Computed values

PET-MAD-S 1.6 (machine-learned potential) gives the (100) surface of Pb<sub>2</sub>CdS<sub>3</sub> (lead cadmium sulfide) in #44 (4.2 Å thick film) a surface energy of 0.2 J/m².

r2SCAN predicts that the (100) surface of CuAl2-type AgIn<sub>2</sub> (13.6 Å thick film) has a surface energy of 0.7 J/m².

AM05 gives the (100) surface of LaRhPdSi2 in I-4m2 (6.2 Å film) (remark: doubtful: it includes the strain energy of another functional's geometry) a surface energy of 1.6 J/m².

HSE06 predicts that the (11-20) surface of Nb<sub>4</sub>C<sub>2</sub>SiGe in #187 (8.0 Å thick film) (remark: doubtful: it includes the strain energy of another functional's geometry) has a surface energy of 2.6 J/m².

SevenNet-0 (machine-learned potential) gives the (010) surface of Cd3O2Cl2 in P21/c (10.1 Å film) a surface energy of 0.4 J/m².

r2SCAN predicts that the (010) surface of MgZn<sub>2</sub>Te<sub>3</sub> (magnesium zinc telluride) in #36 (11.4 Å thick film) has a surface energy of 0.4 J/m².

LDA gives the (001) surface of Ti3V2N4 in C2/m (12.4 Å film) (remark: doubtful: it includes the strain energy of another functional's geometry) a surface energy of 2.9 J/m².

r2SCAN+SOC predicts that the (001) surface of Sc<sub>2</sub>SiSe in #63 (5.6 Å thick film) (remark: doubtful: it includes the strain energy of another functional's geometry) has a surface energy of 1.3 J/m².

r2SCAN predicts that the (10-10) surface of Sc<sub>6</sub>FeSe<sub>2</sub> (scandium iron selenide) in #189 (6.3 Å thick film) has a surface energy of 0.7 J/m².

r2SCAN gives the (110) surface of K<sub>2</sub>Pd<sub>3</sub>Se<sub>4</sub> (potassium palladium selenide) in #69 (8.2 Å thick film) a surface energy of 0.8 J/m².

HSE06 predicts that the (110) surface of FePt4Zn in P4/mmm (7.7 Å film) (remark: doubtful: it includes the strain energy of another functional's geometry) has a surface energy of 1.9 J/m².

PET-MAD-S 1.6 (machine-learned potential) predicts that the (001) surface of Sr<sub>2</sub>IrN<sub>2</sub> (strontium iridium nitride) in #139 (12.4 Å thick film) has a surface energy of 0.7 J/m².

AM05 predicts that the (10-10) surface of intermetallic Zr<sub>2</sub>NiZn<sub>3</sub> in #194 (13.2 Å thick film) (remark: doubtful: it includes the strain energy of another functional's geometry) has a surface energy of 2.1 J/m².

r2SCAN gives the (11-20) surface of SrMgZn2Si2 in P-3m1 (4.2 Å film) a surface energy of 0.8 J/m².

r2SCAN predicts that the (100) surface of LaIr2Ga2 in P4/nmm (4.3 Å film) has a surface energy of 1.4 J/m².

MACE-MPA-0 (machine-learned potential) gives the (101) surface of intermetallic Zr<sub>5</sub>AlPb<sub>2</sub> in #140 (7.4 Å thick film) a surface energy of 1.4 J/m².